DFT results

formula & system & theory & remark & result \\
\hline
clean copper (111) surface & reaction HfCl4 → HfCl3* + Cl* at a full inhibitor layer of CF3C2H4SH (bound by CF3C2H4SH → C3H4SF3* + ½ H2; 6.1 per nm²), less one molecule per cell,, 1.48 nm² surface unit cell, gas-phase pressure of 10 Pa & transition-state theory on rev-vdW-DF2//r2SCAN+rVV10 & not checked against measurements; the inhibitors move aside, over an unknown barrier; the product can fall back, so it assumes a further step that takes 1 s; the reference layer relaxed to a lower form; the top may be a constrained point on the way into the layer; with estimated vibrations & log10 of net reaction events per site per second at 150 °C, disregarding competing reactions -27.7; log10 of net reaction events per site per second at 250 °C, disregarding competing reactions -24.7; log10 of net reaction events per site per second at 350 °C, disregarding competing reactions -22.7 \\
bare TiN(100) surface & reaction C8H17S* → C8H16 + SH* at a full inhibitor layer of 1-octanethiol (bound by OctSH → C8H17S* + ½ H2; 5.6 per nm²), A = 1.78 nm² per cell & transition-state theory on optB88-vdW//r2SCAN+rVV10 & r2SCAN+rVV10 missed its lab check on layers' densities and losses; with estimated vibrations & log10 of net reaction events per site per second at 150 °C, disregarding competing reactions -21.0; log10 of net reaction events per site per second at 250 °C, disregarding competing reactions -14.4; log10 of net reaction events per site per second at 350 °C, disregarding competing reactions -9.9; log10 of net reaction events per site per second at 450 °C, disregarding competing reactions -6.7 \\